We ran DFT-LDA on neutral antisite Ga on the Cu sublattice in GaCuPdO$_4$ (Imma) (28 atoms/cell) and found that its calculated E$_{LUMO}$ − E$_{HOMO}$ is 0.000 eV.
When the (11-20) surface of BaRhCu2 (R3m) (8.6 Å film) is calculated with HSE06 hybrid DFT (remark: doubtful: it includes the strain energy of another functional's geometry), the γ$_{surf}$ is 0.8 J/m2.
We ran GAM on a neutral Ge interstitial in Ge11Si (P1) (36-atom cell, Ge-rich) (remark: doubtful: it includes the strain energy of another functional's geometry) and found that its formation energy is 4.1 eV.
We ran MACE-MPA-0 (machine-learned potential) on BiInO$_4$ (Cmmm) and found that its bulk modulus K is 126 GPa.
When a Mn-for-Cu substitution in stannite CdCu$_2$GeTe$_4$ (1 in every 8 substituted) is calculated with DFT (PBEsol) (remark: doubtful: the moment doesn't fit the electron count, so bands are partly filled on this k-mesh), the net spin magnetic moment per cell is 4.37 Bohr magnetons and the largest on-site spin moment is 3.955 Bohr magnetons.
When Ge$_2$Si$_3$C$_3$ (Pm) is calculated with DFT (PBEsol), the N(E) within ~0.4 eV of E$_F$ is 0.166 states/eV per atom.
When the (11-20) surface plane of PdPt$_2$Te$_6$ (P-31m) (10.5 Å thick film) is calculated with HSE12s (remark: doubtful: the cell, or its vacuum, may be too small for this result), the workfunction is 5.2 eV.
When the (100) surface plane of Nb$_2$TiAs (I-4) (10.2 Å thick film) is calculated with r2SCAN meta-GGA, the average nearest-neighbor distance is 2.584 Å, the slab thickness between the outermost nuclei is 9.708 Å and the smallest interatomic separation is 2.539 Å.
When a N-for-C substitution (next to 2 Hf and 4 Zr) in Zr$_2$Hf$_5$C$_7$ (I4/mmm) (14.3% N-doped) is calculated with r2SCAN meta-GGA, the a-axis length is 3.282 Å, the lattice constant c is 32.57 Å, the mean dopant-site bond length (CN = 6) is 2.333 Å and the volume change per atom is -1.048 %.
We ran DFT (PBEsol) on a (101) film of RuCo4Al5 (about 11 Å thick ({510} on the underlying cubic axes), with Cu for the outermost Al) and found that its average nearest-neighbor distance is 2.428 Å, its vertical height h between the lowest and highest atoms is 10.43 Å and its d$_{NN}$ between a substituted site and the rest of the film is 2.435 Å.
We ran HSE12s on a sheet of YI$_3$ (R-3) (1-layer) and found that its ionization potential (IP) is 7.3 eV.
We ran DFT (PBEsol) on Pt$_2$LaSrP$_2$ (P-3m1) and found that its C$_{33}$ is 131.3 GPa, its C$_{44}$ is 40.71 GPa, its Poisson's ratio ν$_H$ in the Hill approximation is 0.310, its isotropic aggregate V$_P$ is 4.319 km/s, its isotropic aggregate V$_S$ is 2.266 km/s and its θ$_D$ from the mean sound velocity is 273.5 K.
When the (100) surface plane of Al$_5$Pd$_2$Zr (I4/mmm) (6.1 Å thick film) is calculated with DFT (PBEsol), the workfunction is 4.5 eV.
When Pb$_2$MgSSe$_2$ (P3m1) is calculated with DFT (PBEsol) (remark: without LO-TO splitting), the highest phonon wavenumber at q = 0 (without LO–TO splitting) is 237 cm-1.
When Y2RuNi (P4/mmm) is calculated with HSE06 hybrid DFT (remark: doubtful: it includes the strain energy of another functional's geometry), the enthalpy of formation is -0.5 eV per atom.
When the (11-20) surface plane of Zn$_3$Mg$_2$S$_3$Te$_2$ (R3m) (6.1 Å thick film) is calculated with MS1, the electron affinity (EA) is 3.0 eV.
When the (110) surface plane of ZnLa$_2$Mg (P4/mmm) (5.3 Å thick film) is calculated with HISS, the workfunction is 2.9 eV.
We ran HSE06 hybrid DFT on Ga$_2$PAs (P2$_1$/m) and found that its calculated E$_g$ (direct) is 1.090 eV. In the lab, GaP0.5As0.5 (alloy, F-43m) shows a smallest direct gap of 2.04 eV (polycrystal, 1e+17 carriers per cm³, 300 K, electroreflectance).
When a neutral N vacancy in GaAl4NAs4 (Cm) (50-atom cell) is calculated with HISS (remark: doubtful), the calculated maximum gap around the Fermi energy is 0.700 eV.
We ran N12-SX on Hf2Zr3Se10 (C2/m) and found that its calculated E$_g$ is 1.1 eV.
When neutral antisite Mn on the Y sublattice in Mn$_2$YB$_2$ (I4/mmm) (25-atom supercell, elemental reference states) is calculated with optB86b-vdW (remark: doubtful: it includes the strain energy of another functional's geometry), the formation energy is 3.4 eV.
We ran DFT (PBEsol) on a neutral Ni vacancy defect (next to 4 Fe and 8 Ni) in Ni$_5$Co$_4$Fe$_4$ (I4/m) (26 atoms/cell) and found that its N(E) within ~0.4 eV of E$_F$ is 0.977 states/eV per atom, its spin polarization near the Fermi level is -51.01 %, its net spin magnetic moment per cell is 39.93 Bohr magnetons and its largest on-site spin moment is 2.768 Bohr magnetons.
We ran r2SCAN meta-GGA on SnInCu (R-3m) and found that its N(E) within ~0.4 eV of E$_F$ is 0.353 states/eV per atom.
We ran r2SCAN meta-GGA on a P-for-Te substitution in Ti$_3$S$_5$Te (P3m1) (1 in every 4 substituted) (remark: doubtful: it includes the strain energy of another functional's geometry) and found that its substitutional energy is 0.7 eV.